DFT results

* RbAu$_{3}$Se$_{2}$ in P-3m1, no. 164, +1.2% biaxial strain in the (0001) plane: GGA-PBEsol lowest optical phonon at the zone centre (negative if imaginary) 35.25 cm⁻¹, mean electronic relative permittivity 7.255, long-wavelength refractive index (mean over directions) 2.693
* AuCu3-type YIn3 in Pm-3m: GGA-PBEsol (remark: doubtful) mean Fermi velocity 6.496 10⁵ m/s
* ordered InSe$_{0.5}$S$_{0.5}$, two-dimensional crystal: PW91 (remark: doubtful) electron affinity 4.77 eV
* ordered In$_{0.5}$Ga$_{0.5}$P in P3m1, no. 156: GGA-PBE volume 23.6 Å³/atom
* GdAsP2 in C2/m: PBE+U net magnetic moment 0.89 μB/atom
* LaIrGe$_{3}$ in I4mm, no. 107: r²SCAN density of states within about 0.2 eV of the Fermi level 0.276 states/eV per atom
* WReSe4 in P-6m2: r²SCAN net magnetic moment 0.17 μB/atom
* ordered InGa$_{0.5}$Al$_{0.5}$O$_{3}$ in R3, no. 146, +1% uniaxial strain along [0001]: MACE-MPA-0+D3(BJ) (machine-learned potential) volume 10.8 Å³/atom